monoclinic HfO2 (P21/c), Al on Hf's site, charge 0, spin 1/2, about C1 symmetry, nucleus: Hf with 7 O at 2.03 to 2.29 Å, 2.29 Å from the atom with the most spin / DD-PBE0 on HSE06 geometries (remark: a lower, rearranged state exists; the isotropic part lacks core polarization) / A_iso(¹⁷⁷Hf): -14.7 MHz / ¹⁷⁷Hf anisotropic hyperfine parameter b (A∥ = a + 2b): -0.77 MHz